When the recoil ejection of MgCl from the surface of initially bare MgO(100), then modified (O replaced by 2 Cl: 0.7 per nm²) (kick along the outward normal to the group MgCl as a whole with ligands that it shared with its neighbours, which has 4 Mg-O and 3 Cl-Mg bonds to the surface and whose Mg lies 2.45 Å below the highest atom, 1.41 nm² cell at 0 K, one trajectory after a recoil of 15.18 eV) is calculated with r²SCAN molecular dynamics, the force pulling the MgCl back (at 68.51 fs) is 2.69 eV/Å, the force pulling the MgCl back (at 85.85 fs) is 1.98 eV/Å, the force pulling the MgCl back (at 106.07 fs) is 1.46 eV/Å and the force pulling the MgCl back (at 135.38 fs) is 0.57 eV/Å.